Simulation summary

HSE06 hybrid DFT run on CdHgSeTe (R3m) finished: calculated energy gap between occupied and unoccupied states = 0.128 eV
N12 run on K₂Sc₂As₂O (I4/mmm) finished: calculated energy gap between occupied and unoccupied states = 0.000 eV
HSE06 hybrid DFT run on Ba3As2P (P-62m), neutral Ba vacancy (site 1 of 2), 36-atom cell finished: calculated energy gap between occupied and unoccupied states = 0.366 eV, net μ_spin per cell = 2 Bohr magnetons, highest spin moment of any atom = 0.191 Bohr magnetons
HSE06 hybrid DFT run on B₈PAs₆Sb (Cm), neutral B monovacancy (VB) (site 4 of 8), 32-atom host supercell finished: calculated energy gap between occupied and unoccupied states = 0.000 eV
r2SCAN meta-GGA run on silver indium diselenide (R3̄m), Ti replacing In (TiIn), sublattice concentration 1/7 finished: calculated energy gap between occupied and unoccupied states = 0.000 eV
HSE06 hybrid DFT run on La₂CoAlO₆ (R3̄) finished: calculated energy gap between occupied and unoccupied states = 3.945 eV
optPBE-vdW run on YBiO3 (C2/c), Ge substituting for Bi, 1 in 8 finished: calculated energy gap between occupied and unoccupied states = 0.673 eV
MS0 run on In₇AlP₂Sb₆ (Pm), Sn replacing P (SnP) (next to 4 In), sublattice concentration 1/4 finished: calculated energy gap between occupied and unoccupied states = 0.000 eV
HSE06 hybrid DFT run on La5Y3S8 (R-3m), P substituting for S (next to 3 La and 3 Y), 6.25% P finished: calculated energy gap between occupied and unoccupied states = 0.000 eV
LDA (VWN) run on PbSnSeTe (P2/m) finished: calculated energy gap between occupied and unoccupied states = 0.000 eV
DFT-LDA run on SnSi₂As₄ (P4̄2m), Bi replacing Sn (BiSn), sublattice concentration 1/4 finished: calculated energy gap between occupied and unoccupied states = 0.000 eV
rVV10 run on HfTiS₃Se (Cm), N replacing S (NS) (site 6 of 6), sublattice concentration 1/18 finished: calculated energy gap between occupied and unoccupied states = 0.000 eV
DFT (PBEsol) run on Sn₂GeSeTe₂ (P3m1), neutral Se monovacancy (VSe) (next to 3 Ge and 3 Sn), 48-atom host supercell finished: calculated energy gap between occupied and unoccupied states = 0.000 eV
DFT-LDA run on AgHg₂BSe₄ (I4̄), Ga replacing Hg (GaHg) (site 1 of 2), sublattice concentration 1/8 finished: calculated energy gap between occupied and unoccupied states = 0.000 eV
DFT (PBEsol) run on In4Ga3P3As4 (Cm), Ti substituting for In (next to 3 As and 1 P), 1 in 12 (remark: doubtful: the moment doesn't fit the electron count, so bands are partly filled on this k-mesh) finished: calculated energy gap between occupied and unoccupied states = 0.000 eV
HSE06 hybrid DFT run on Li₄Sr₃Si₂N₆ (C2/m), C replacing N (CN) (7-fold site), sublattice concentration 1/18 finished: calculated energy gap between occupied and unoccupied states = 1.512 eV, net μ_spin per cell = 1 Bohr magnetons, highest spin moment of any atom = 0.341 Bohr magnetons